Computed values

Formula  Symmetry  Case  Functional  Remark  Result
trigonal InAlB$_2$P$_4$  P3m1, no. 156  -  SCAN+rVV10  -  V/N 16.8 A^3/atom
orthorhombic Ru$_4$Cu$_3$Ag$_2$  Imm2, no. 44  -  mBEEF  doubtful: it includes the strain energy of another functional's geometry  formation energy per atom 0.41 eV per atom
tetragonal TaPt$_6$Pb  P4/mmm, no. 123  -  DFT-r2SCAN  -  V/N 16.5 A^3/atom
tetragonal Rb$_2$TiF$_5$  P4/mmm, no. 123  -  DFT-r2SCAN  -  D(E) averaged from about 0.2 eV below to about 0.2 eV above E$_F$ 0.281 states/eV per atom; degree of spin polarisation around E$_F$ 100 %; largest atomic spin magnetic moment 0.903 Bohr magnetons
Cu4InGaAl2S8  Amm2  -  DFT-HSE06  -  calculated minimum direct band gap 1.984 eV
AlB4NP4  R3m  at 10 GPa  DFT-PBEsol  -  D(E) averaged from about 0.2 eV below to about 0.2 eV above E$_F$ 0.209 states/eV per atom
LuRhH6  R-3m  -  DFT-PBEsol  -  C13 52.46 GPa; C33 142.8 GPa; C44 39.00 GPa; ν$_H$ 0.263; speed of sound (longitudinal, polycrystalline) 4.493 km/s; polycrystalline transverse sound velocity 2.547 km/s
monoclinic FeCo$_4$Ni$_8$  C2/m, no. 12  -  MEAM (force field)  -  lowest zone-center optical phonon frequency (negative if imaginary) 93.87 cm⁻¹
Ta4Mo2C3  P3m1  on the lattice of Ta4Cr2C3  DFT-HSE06  -  calculated band gap 0.00 eV
rhombohedral V$_2$WFe$_2$  R$\bar{3}$m, no. 166  -  MACE-MPA-0 (machine-learned potential)  -  formation energy per atom 0.00 eV per atom
rhombohedral MgCdC$_2$O$_6$  R$\bar{3}$, no. 148  in the unit cell of MgFeC$_2$O$_6$  DFT-r2SCAN  -  calculated minimum direct band gap 5.707 eV
Cd3SnS3Te  Amm2  -  DFT-HSE06  -  D(E) averaged from about 0.2 eV below to about 0.2 eV above E$_F$ 0.071 states/eV per atom